- InAu2Hf (space group Fm-3m, no. 225): rev-vdW-DF2 electronic DOS in a window of about ±0.4 eV centered on the Fermi energy 0.320 states/eV per atom
- GaPdRuZr (space group I-4m2, no. 119), neutral Ru vacancy (V(Ru)), 32-atom supercell: r²SCAN electronic DOS in a window of about ±0.4 eV centered on the Fermi energy 0.381 states/eV per atom
- TiRuSi (space group Pnma), neutral Ti-on-Si antisite, 24-atom cell: r²SCAN (remark: doubtful: the average over energy may be far from the value at the Fermi level itself, and can even change the other way) electronic DOS in a window of about ±0.4 eV centered on the Fermi energy 0.545 states/eV per atom
- AgRhP2O8 (space group C2/m, no. 12), neutral P vacancy (V(P)), 36-atom supercell: GGA-PBEsol electronic DOS in a window of about ±0.4 eV centered on the Fermi energy 0.389 states/eV per atom, spin polarization around the Fermi energy 4.31 %, total spin magnetic moment of the cell 1.264 Bohr magnetons, highest spin magnetic moment among all atomic sites 0.510 Bohr magnetons
- Nb3WSe8 (space group Cm): vdW-DF2 electronic DOS in a window of about ±0.4 eV centered on the Fermi energy 0.600 states/eV per atom
- Co2NiAgAl4 (space group Cmmm), neutral Al-on-Ni antisite, 32-atom cell: LDA electronic DOS in a window of about ±0.4 eV centered on the Fermi energy 0.486 states/eV per atom
- Sc6Al2O (space group Fm-3m), C substituting for O, 1 in 4: r²SCAN electronic DOS in a window of about ±0.4 eV centered on the Fermi energy 0.921 states/eV per atom
- FeNb17S18 (space group R3m, no. 160): r²SCAN electronic DOS in a window of about ±0.4 eV centered on the Fermi energy 0.540 states/eV per atom
- SnPd2 (space group Pnma, no. 62), Pb-on-Sn substitution (Pb(Sn)), 1 out of 8: OFR2 electronic DOS in a window of about ±0.4 eV centered on the Fermi energy 0.366 states/eV per atom
- In4PSb3 (space group R3m): LDA electronic DOS in a window of about ±0.4 eV centered on the Fermi energy 0.080 states/eV per atom
- BaMgCu2Si2 (space group P-3m1): GGA-PBEsol electronic DOS in a window of about ±0.4 eV centered on the Fermi energy 0.451 states/eV per atom, isotropic shear modulus μ (Hill approximation) 47.90 GPa, polycrystalline Young's modulus (Hill) 118.2 GPa, stiffness matrix element C11 160.1 GPa, stiffness matrix element C12 43.50 GPa, stiffness matrix element C13 36.26 GPa
- Al2CuIr (space group Fm-3m, no. 225), Zn-on-Al substitution (Zn(Al)), 1 out of 16: r²SCAN electronic DOS in a window of about ±0.4 eV centered on the Fermi energy 0.353 states/eV per atom
- Al3Ga2CuY3 (space group P31m, no. 157): v2-sregTM electronic DOS in a window of about ±0.4 eV centered on the Fermi energy 0.403 states/eV per atom
- PbGa5PdRu5 (space group C2, no. 5), closely spaced impurity pair: r2SCAN+SOC electronic DOS in a window of about ±0.4 eV centered on the Fermi energy 0.447 states/eV per atom
- GaCu3Y2Ge4 (space group P-4m2, no. 115), neutral Y-on-Ge antisite (Y(Ge)) (site 2 of 3), 30-atom supercell: r²SCAN electronic DOS in a window of about ±0.4 eV centered on the Fermi energy 0.333 states/eV per atom
- Ga2ScY2 (space group P4/mbm, no. 127), Hg-on-Ga substitution (Hg(Ga)), 1 out of 12: GGA-PBEsol electronic DOS in a window of about ±0.4 eV centered on the Fermi energy 1.061 states/eV per atom